DFT-PBEsol predicts that CaSe3 (space group Pc) (remark: without LO-TO splitting) has an ω$_{max}$(Γ) of 246 1/cm.
r²SCAN+D3(BJ) predicts that NaLi$_{2}$BrI$_{2}$ (space group I4/mmm, No. 139) (at 2 GPa) (remark: without LO-TO splitting) has an ω$_{max}$(Γ) of 212 1/cm.
DFT-r2SCAN predicts that ordered LiGaS$_{1.5}$Se$_{0.5}$ (space group C2, No. 5) (+6.75% shear strain between [001] and [010]) (remark: without LO-TO splitting) has an ω$_{max}$(Γ) of 378 1/cm.
DFT-PBEsol gives ordered GaP$_{0.4}$As$_{0.4}$Sb$_{0.2}$ (space group R3m, No. 160) (+0.5% biaxial strain in the (10-10) plane) (remark: without LO-TO splitting) an ω$_{max}$(Γ) of 355 1/cm.
DFT-PBEsol predicts that BaIr2Cu (space group R3m) (-2.4% biaxial strain in the (0001) plane) (remark: without LO-TO splitting) has an ω$_{max}$(Γ) of 239 1/cm.
EAM (force field) gives Co4Ti3Ni (space group Im-3m) (remark: without LO-TO splitting) an ω$_{max}$(Γ) of 347 1/cm.
CHGNet 0.3.0 (machine-learned potential) gives SrVO$_{2}$ (space group R-3m, No. 166) (on the lattice of CaVO2) (remark: without LO-TO splitting) an ω$_{max}$(Γ) of 448 1/cm.
DFT-PBEsol gives BaAu$_{2}$GaGe (space group I-4m2, No. 119) (-2.25% biaxial strain in the (110) plane, other dimensions held) (remark: without LO-TO splitting) an ω$_{max}$(Γ) of 191 1/cm.
DFT-HSE06 predicts that MoPt2-type VPt$_{2}$ (space group Immm, No. 71) (+2% biaxial strain in the (001) plane, other dimensions held) (remark: without LO-TO splitting) has an ω$_{max}$(Γ) of 210 1/cm.
PET-OMat-S (machine-learned potential) predicts that Zr$_{4}$PbGe (space group Imma, No. 74) (remark: without LO-TO splitting) has an ω$_{max}$(Γ) of 243 1/cm.
PET-OMAD-S (machine-learned potential) predicts that Al3PAsSb (space group P3m1) (remark: without LO-TO splitting) has an ω$_{max}$(Γ) of 415 1/cm.
DFT-PBEsol gives ordered Nb$_{0.5}$Ta$_{0.5}$Al$_{5}$ (space group P312, No. 149) (remark: without LO-TO splitting) an ω$_{max}$(Γ) of 375 1/cm.
DFT-HSE06 predicts that Hf$_{2}$V$_{3}$Co (space group R-3m, No. 166) (-1% uniaxial strain along [11-20]) (remark: without LO-TO splitting) has an ω$_{max}$(Γ) of 333 1/cm.
DFT-HSE06 predicts that LuTaAs$_{2}$ (space group P6$_{3}$/mmc, No. 194) (remark: without LO-TO splitting) has an ω$_{max}$(Γ) of 252 1/cm.
SevenNet-0 (machine-learned potential) predicts that ordered In$_{0.25}$Ga$_{0.5}$Al$_{0.25}$Sb$_{0.5}$As$_{0.5}$ (space group Cm, No. 8) (remark: without LO-TO splitting) has an ω$_{max}$(Γ) of 296 1/cm.
DFT-PBEsol gives Cs$_{2}$GaF$_{5}$ (space group P4/mmm, No. 123) (remark: without LO-TO splitting) an ω$_{max}$(Γ) of 492 1/cm.
DFT-HSE06 predicts that TaInO$_{2}$ (space group R-3m, No. 166) (remark: without LO-TO splitting) has an ω$_{max}$(Γ) of 491 1/cm.
vdW-DF-cx predicts that LaPdSi (space group P-6m2) (remark: doubtful: it relaxed to a cell whose proportions differ from the given one's by over 8%; without LO-TO splitting) has an ω$_{max}$(Γ) of 288 1/cm.
EAM (force field) predicts that Mg$_{5}$Ni (space group P4/mmm, No. 123) (remark: doubtful: it relaxed to a cell whose proportions differ from the given one's by over 8%; without LO-TO splitting) has an ω$_{max}$(Γ) of 270 1/cm.
MACE-MPA-0 (machine-learned potential) gives In2Al5N4As3 (space group Cm) (on the lattice of In2Ga5N4As3) (remark: without LO-TO splitting) an ω$_{max}$(Γ) of 616 1/cm.
DFT-r2SCAN predicts that Ca$_{2}$AgIn (space group P4/mmm, No. 123) (remark: without LO-TO splitting) has an ω$_{max}$(Γ) of 173 1/cm.
DFT-r2SCAN predicts that Sr$_{4}$GeTeI$_{2}$ (space group P2/m, No. 10) (-3% uniaxial strain along [100]) (remark: without LO-TO splitting) has an ω$_{max}$(Γ) of 169 1/cm.
optB88-vdW gives ordered Zr$_{0.5}$Ti$_{0.5}$Se$_{2}$ (space group P2/m, No. 10) (remark: without LO-TO splitting) an ω$_{max}$(Γ) of 268 1/cm.
DFT-HSE06 predicts that Y$_{2}$NiPtC (space group P4/mmm, No. 123) (remark: without LO-TO splitting) has an ω$_{max}$(Γ) of 806 1/cm.
DFT-PBEsol gives Rb2Na2ThO4 (space group C2/m) (remark: without LO-TO splitting) an ω$_{max}$(Γ) of 515 1/cm.
DFT-PBEsol gives MgTaRu$_{2}$ (space group P4/mmm, No. 123) (remark: without LO-TO splitting) an ω$_{max}$(Γ) of 329 1/cm.
PET-OMAD-S (machine-learned potential) predicts that SnSi2Ge3 (space group Cm) (+2% biaxial strain in the (001) plane) (remark: without LO-TO splitting) has an ω$_{max}$(Γ) of 430 1/cm.
DFT-r2SCAN predicts that Pd3Zn (space group Pm-3m) (-1.5% biaxial strain in the (001) plane) (remark: without LO-TO splitting) has an ω$_{max}$(Γ) of 227 1/cm.
r²SCAN+rVV10 predicts that GeHgSe$_{2}$ (space group R3m, No. 160) (remark: without LO-TO splitting) has an ω$_{max}$(Γ) of 240 1/cm.
PET-MAD-S 1.6 (machine-learned potential) gives Nb4Cu3 (space group P6/mmm) (remark: without LO-TO splitting) an ω$_{max}$(Γ) of 301 1/cm.
DFT-PBEsol predicts that In3AlP2Sb2 (space group P3m1) (remark: without LO-TO splitting) has an ω$_{max}$(Γ) of 406 1/cm.
MACE-MPA-0 (machine-learned potential) predicts that Sc$_{2}$YAlN$_{4}$ (space group P4mm, No. 99) (on the lattice of Sc2InAlN4) (remark: without LO-TO splitting) has an ω$_{max}$(Γ) of 756 1/cm.